Calculated properties

cubic diamond (carbon), $\mathrm{Be_{C}}$–$\mathrm{Sn_{C}}$, charge +1, spin 1/2, about Cs symmetry, nucleus: C with 3 C at 1.50 to 1.52 Å and 1 Sn at 2.00 Å, with the most spin, mean of 2 alike
functional: r2SCAN on HSE06 geometries
remark: in a test radical the isotropic part was over 25% off the all-electron value
A$_{iso}$(¹³C): 33.7 MHz
¹³C anisotropic hyperfine parameter b (A∥ = a + 2b): 20.4 MHz

4H-silicon carbide, complex of antisite silicon on the carbon sublattice and vanadium substituting for silicon, 4H polytype, charge +2, spin 1/2, on the hexagonal site of C and the hexagonal site of Si, about Cs symmetry, nucleus: C with 4 Si at 1.84 to 1.89 Å, 3.68 Å from the atom with the most spin, mean of 2 alike
functional: PBEsol on HSE06 geometries
A$_{iso}$(¹³C): 6.29 MHz
¹³C anisotropic hyperfine parameter b (A∥ = a + 2b): 0.82 MHz
net spin within the atom's Voronoi cell: 0.005 electrons